Computed values

N DB (two Si backbonds) + H near the Si2N2O/Si(001) interface, 4.6 Å into the amorphous Si2N2O from interface 1 by DFT (r2SCAN) (remark: one site in one model; a lower structure may be missing; not checked against measurements) -> passivation reaction energy ΔE_r (products minus reactants, H2 molecules as the atom reservoir, E_F at mid-gap of Si) -1.33 eV
reaction cyclo[C(CCH)CHCHCHCHCH]* → cyclo[C(CCH)CCHCHCHCH]* + H* on Mo(110) precovered with 10.7 O per nm², 1.12 nm² cell by r2SCAN+rVV10//rev-vdW-DF2 (remark: the same calculation in rev-vdW-DF2 missed its lab check on clean surfaces' barriers; the layer has a lower arrangement that the search missed; the layer rearranges into a higher form than its reference, and a lower one may exist; any barrier to entering the layer is left out) -> transition-state energy referenced to the vapor-phase reactant -2.58 eV
gaseous In(OCH3)3 by HSE06-D3(BJ)//r2SCAN+rVV10 (remark: only r2SCAN+rVV10 has a lab check's verdict) -> association energy of two monomers per dimer, negative if bound -2.26 eV
cubic NiAl (space group Pm-3m), suspended (110)-oriented film, 0.4 nm in thickness,, 2 atomic layers by DFT (r2SCAN) (remark: not checked against measurements) -> energy per atom relative to the bulk crystal at 0 K 0.669 eV per atom, excess energy normalized by the nominal surface area at 0 K 1.85 J m-2
substitutional La_Zr defect in an o-Hf0.5Zr0.5O2 stack with TiN(111) contacts on both sides and 5.6×10¹⁴ cm⁻² of additional O, 2.9 Å from the electrode's outer plane at interface 2, at a site bonded to 6 O, 6.3×10¹³ per cm² by hybrid DFT (HSE06) (remark: one site in one model; run without spin; only its sign was checked against measurements) -> Δφ_bn (positive if EWF rises) 0.16 eV
diamond (C), calcium at a substitutional site (Ca_C), charge -1, 1 unpaired electron, no free-carrier scattering by r2SCAN + T-matrix and Boltzmann transport (remark: this method missed its lab check on dopants that give free carriers; leaves out scattering by the defect's spin or reorientation) -> critical defect density n_c for a 10% loss of lattice thermal conductivity (LTC) at room temperature 1.2e+18 cm^-3, critical defect density n_c for a 50% loss of lattice thermal conductivity (LTC) at room temperature 1.6e+19 cm^-3
polar orthorhombic (Pca21) HfO2 with Al on 6.25% of the cation sites and compensating vacancies on 1.56% of the O sites, clamped to the polar phase's (001) plane at 0% biaxial strain, in its own lowest orientation, one quasi-random Hf30Al2O63 cell by HSE06 on r2SCAN+rVV10 geometries (remark: not checked against measurements) -> calculated E_gap (counting any defect levels) 5.40 eV
2L-WSe2 on 1L-MoSe2 (AbA CaC AcA stacking, lettered from the bottom), sites lettered from the bottom, anions in capitals, strained to a common lattice by r2SCAN+rVV10 (remark: not checked against measurements) -> valence band edge E_v at the zone centre relative to the vacuum above the top surface -5.134 eV, proportion of the valence-band-edge state localised in layer 1 from the bottom 17 %, proportion of the valence-band-edge state localised in layer 2 from the bottom 60 %, proportion of the valence-band-edge state localised in layer 3 from the bottom 23 %, vacuum-aligned CBM at K (top-side vacuum reference) -3.924 eV, CBM weight on layer 1 from the bottom 100 %
BuSH adsorbed on hydroxylated monoclinic ZrO2(-111), with 4.5 bridging OH per nm², coverage 0.75 per nm², intact by rev-vdW-DF2//r2SCAN+rVV10 (remark: not checked against measurements; at best metastable, as a reacted form is lower in r2SCAN+rVV10; a bond of the surface opens) -> E_ads (negative for stable adsorption) -0.98 eV
diamond cubic Si (space group Fd-3m), Cr on Si's site, charge 0, spin 1, about Td symmetry, nucleus: Cr with 4 Si at 2.44 to 2.45 Å, part of the defect and with the most spin by DD-PBE0 on HSE06 geometries (remark: may be spin-contaminated) -> atomic spin population (Voronoi partitioning) 3.001 electrons
wurtzite AlN (space group P63mc), hydrogen in an interstitial position neighboring a native nitrogen interstitial (H_i–N_i), charge +1, spin 1/2, about C1 symmetry, nucleus: N with 1 N at 1.34 Å and 2 Al at 1.85 to 1.86 Å, part of the defect and with the most spin by PBEsol on HSE06 geometries -> isotropic ¹⁴N hfcc 14.0 MHz, ¹⁴N anisotropic hyperfine constant b (A∥ = a + 2b) 29.3 MHz, C_Q(¹⁴N) -4.49 MHz, atomic spin population (Voronoi partitioning) 0.556 electrons
tetragonal W2N (space group I41/amd), Al randomly substituted for W, 6.2 per 100 lattice sites, or 9% of the W sites, atoms at rest, averaged over directions by r2SCAN + Kubo-Greenwood on PBEsol geometries (remark: not checked against measurements) -> electrical resistivity in the T → 0 limit 96.4 micro-ohm cm, ratio of residual resistivity ρ_0 to defect content 15 μΩ cm per % of sites
*CHOH → *HCO + *H on NbSi2(10-12) (Si-terminated) by harmonic transition-state theory on RPBE//rev-vdW-DF2 (remark: the surface itself rearranges) -> log₁₀ of the forward rate constant k_f (s⁻¹) at 200 °C 9.3, log₁₀ of the forward rate constant k_f (s⁻¹) at 300 °C 10.0, log₁₀ of the forward rate constant k_f (s⁻¹) at 400 °C 10.5, log₁₀(k_−1/s⁻¹), reverse step, per site with θ = 1 for each reacting adsorbate, T = 300 °C 3.7
titanium-doped o-HfO2 (Pbcn), dopant content 18.8% of cation sites, stress-free, one quasi-random Hf26Ti6O64 cell by DFT (PBEsol) (remark: not checked against measurements) -> calculated E_gap (counting any defect levels) 3.28 eV
Cu2O(100) with 5.6 bridging OH per nm² (a model of copper's native oxide), reaction C5H7O2* + H* → Hacac at a full inhibitor layer of acetylacetone (enol) (bound by Hacac + OH* → C5H7O2* + H2O; 2.8 per nm²), 1.43 nm² cell by optB88-vdW//r2SCAN+rVV10 (remark: r2SCAN+rVV10 missed its lab check on layers' densities and losses; the saddle may be that of another motion) -> activation energy 1.86 eV
amorphous SiO2 with 4.1 OH per nm², (benzene)(1,3-cyclohexadiene)ruthenium adsorbed on a full inhibitor layer of (dimethylamino)trimethylsilane (bound by SiMe3(NMe2) + H* → SiC3H9* + C2H7N; 2.8 per nm²), 1.45 nm² cell by ωB97M-V//r2SCAN+rVV10 (remark: not checked against measurements; one patch of a glass that a learned potential made; the slab has a lower form) -> molecular adsorption energy (negative if bound) -0.77 eV